## Hf2Co2Ag in No. 127
DFT (r2SCAN) results
mean atomic volume: 16.2 Å³ per atom

## CoMn2O4 in No. 1
r²SCAN+U results
mean atomic volume: 10.9 Å³ per atom

## Sr4AsI5 in C2/m
r²SCAN+rVV10 results
mean atomic volume: 41.1 Å³ per atom

## InPSe2S2 in C2
r²SCAN+rVV10 results
mean atomic volume: 25.9 Å³ per atom

## ScPd4Ag in No. 12
DFT (r2SCAN) results
mean atomic volume: 15.9 Å³ per atom

## Y3Ga4Al7 in No. 12
DFT (r2SCAN) results
mean atomic volume: 18.8 Å³ per atom

## FrCuUS3 in No. 63
r²SCAN+rVV10 results
mean atomic volume: 26.8 Å³ per atom

## Rb2PBr5 in I4mm
r²SCAN+rVV10 results
mean atomic volume: 34.2 Å³ per atom